Calculated properties

- YNb2Ge2 (I4/mmm): mBEEF formation energy -0.66 eV per atom
- La2Ti4Co3Ir (Amm2): PET-OMat-S (machine-learned potential) formation energy -0.38 eV per atom
- PNO (I212121): HSE calculated band gap 6.75 eV
- S2 Se1 Sn2 Te1 (P3m1): HSE density of states within about 0.2 eV of the Fermi level 0.140 states/eV per atom
- Bi1 Lu2 O8 Sb1 (C2): GGA-PBEsol mean electron effective mass 0.32 electron masses
- Hf1 S2 Se4 Zr2 (P3m1), -1.5% biaxial strain in the (0001) plane: rVV10 (remark: without LO-TO splitting) highest zone-center phonon frequency 314 cm⁻¹
- O3 Zn1 Zr1 (Pnma): LDA hole mass (harmonic mean over directions) 0.979 m_e
- Co2 Fe8 Ga1 Sn1 (I4/mmm): LDA net magnetic moment 1.71 μB per atom
- RhAl3 (Pm-3n): GGA-PBEsol calculated band gap 0.00 eV
- Pd2 Sn1 Ti1 (P4/mmm): r²SCAN resistivity times mean free path, ρλ (in the basal plane) 13.70 10⁻¹⁶ Ω m², resistivity times mean free path, ρλ (along c) 37.48 10⁻¹⁶ Ω m²
- SnGe (P-6m2), -1.5% uniaxial strain along [0001]: PET-OMat-S (machine-learned potential) energy relative to the unstrained cell 1.871 meV/atom, uniaxial stress, positive in tension -1.335 GPa
- Ge1 Ti1 (Pnma): PBEsol+DMFT largest lasting moment of a d shell in the paramagnet 0.076 μB, largest instantaneous moment of a d shell 1.645 μB, mass enhancement of the quasiparticles 1.160
- Zr2Te (P63/mmc): GGA-PBEsol (remark: without LO-TO splitting) highest zone-center phonon frequency 236 cm⁻¹
- Al2 As2 Bi1 In1 (Pm): LDA bulk modulus 57 GPa
- Cu1 Ge2 La1 Rh1 (I-4m2): HSE density of states within about 0.2 eV of the Fermi level 0.518 states/eV per atom
- Br1 I1 Sr1 (Pnma): rev-vdW-DF2 (remark: doubtful: it includes the strain energy of another functional's geometry) formation energy -2.24 eV per atom
- SrCaMg4P2As2 (Cm): r²SCAN formation energy -1.14 eV per atom
- Ag1 Cl3 Pb1 (Pm): SevenNet-0 (machine-learned potential) bulk modulus 15 GPa
- Ca1 Cu1 Pd1 (Imma): HSE density of states within about 0.2 eV of the Fermi level 0.259 states/eV per atom
- Mg2In2O5 (R3m): HSE calculated smallest direct gap 3.142 eV
- In1 Rh2 Zn1 (Fm-3m), on the lattice of FeRh2In: r²SCAN (remark: without LO-TO splitting) highest zone-center phonon frequency 206 cm⁻¹
- Al1 Mn1 Ru2 (R-3m): r²SCAN density of states within about 0.4 eV of the Fermi level 0.505 states/eV per atom, highest zone-centre vibration of the computed cell 345.5 cm⁻¹, largest spin moment on one atom 3.029 μB
- 3R-TaS2, -2% biaxial strain in the (0001) plane: HSE06+D3(BJ) density of states within about 0.2 eV of the Fermi level 0.564 states/eV per atom, mean Fermi velocity 3.607 10⁵ m/s, energy relative to the unstrained cell 14.51 meV/atom, mean in-plane stress, positive in tension -6.585 GPa
- PbSeS (Pmn21): WC (remark: doubtful: the cell and its end members may not have kept one structure) energy of mixing from PbSe2 and PbS2 in the Pnnm structure 11.29 meV/atom